DFT results

Crystal, System, Method, Remark, Result
one added water molecule (whole or as two hydroxyls) in amorphous In-Ga-Zn oxide (In:Ga:Zn = 2:1:3), "at a site beside a void where it rests at charge 0 as two hydroxyls, with O bonded to Zn at 2.08 Å, In at 2.20 Å, In at 2.30 Å, and O bonded to Zn at 2.00 Å, Zn at 2.01 Å, Zn at 2.31 Å", DD-PBE0, "a learned potential made the glass; not checked against measurements, and a related check on crystals missed; one site in one model; includes a lasting rearrangement of the glass", E_2OH − E_molecule -0.48 eV
wurtzite ZnO, Be on the Zn site, DD-RSH-CAM, the host's gap may be too wide, E(2+/0) - E_VBM 0.54 eV; E_CBM - E(2+/0) 3.40 eV